{"compound": "InAu₂Y", "system": "film with its surfaces parallel to the (110) planes, about 7 Å thick, with Cu for the outermost Au", "method": "HISS", "workfunction [eV]": 3.73}
{"compound": "Ir₃Hf₂Y₂(101̄1) slab", "space_group": "R3̄m, #166", "system": "7.8 Å film", "method": "r2SCAN meta-GGA", "workfunction [eV]": 3.23}
{"compound": "Os₂O₂BrCl₃", "space_group": "C2, #5", "method": "r2SCAN+D3(BJ)", "atomic volume [Å3/atom]": 19.1}
{"compound": "Rh₂Ge", "system": "film with its surfaces parallel to the (100) planes, about 11 Å thick, with Ir for the outermost Rh", "method": "DFT (PBEsol)", "workfunction [eV]": 4.79}
{"compound": "Ca2Pd3Sb", "space_group": "P63/mmc", "method": "DFT-LDA", "electronic DOS in a window of about ±0.4 eV centered on the Fermi energy [states/eV per atom]": 0.499}
{"compound": "AlGa₅Mg₆(001) slab", "space_group": "Immm, #71", "system": "6.4 Å film", "method": "HSE06 hybrid DFT", "calculated band gap [eV]": 0.00}
{"compound": "Ag2CuAl2", "space_group": "R3m", "method": "DFT (PBEsol)", "bulk modulus K [GPa]": 113}
{"compound": "Zr2CoSi", "space_group": "Pmc21", "system": "neutral Si vacancy, 32-atom cell", "method": "r2SCAN meta-GGA", "average outward displacement of the defect's nearest neighbors [Å]": -0.029, "maximum displacement of a host atom from its unrelaxed position [Å]": 0.187}
{"compound": "A15 SnNb₃", "system": "substitutional La impurity at the Nb site (La_Nb), 1 in 24", "method": "DFT-LDA", "electronic DOS in a window of about ±0.4 eV centered on the Fermi energy [states/eV per atom]": 1.128}
{"compound": "Pd₅Rh(010) slab", "space_group": "Cmmm, #65", "system": "17.4 Å film", "method": "PET-OMAD-S (machine-learned potential)", "surface energy [J m-2]": 1.72}
{"compound": "KMnCl3", "space_group": "P4/mbm", "system": "(100) surface, 6.9 Å film", "method": "HSE03", "remark": "not the ground state", "electron affinity (EA) [eV]": 2.17}
{"compound": "PbSn", "space_group": "I4̄m2, #119", "method": "PBEsol+SOC", "atomic volume [Å3/atom]": 29.3}
{"compound": "Ga5Al3PAs7", "space_group": "P1", "system": "Bi substituting for As (site 6 of 7), 1 in 14", "method": "HSE06 hybrid DFT", "calculated largest energy gap near the Fermi level [eV]": 1.576, "calculated gap between the highest occupied and lowest unoccupied levels [eV]": 1.576}
{"compound": "Au₂Ba", "space_group": "I4₁/amd, #141", "method": "r2SCAN meta-GGA", "a-axis length [Å]": 4.499, "lattice parameter c [Å]": 17.25, "mass per unit volume [g/cc]": 10.11, "mean nearest-neighbour (NN) spacing [Å]": 2.975, "minimum nearest-neighbour distance [Å]": 2.731}
{"compound": "Ga₂Cu₃Y(101̄0) slab", "space_group": "P6₃/mmc, #194", "system": "3.5 Å film", "method": "DFT-LDA", "workfunction [eV]": 4.06}
{"compound": "Al₄CuNi₂", "space_group": "I4/mmm, #139", "method": "BEEF-vdW", "electronic DOS in a window of about ±0.4 eV centered on the Fermi energy [states/eV per atom]": 0.398}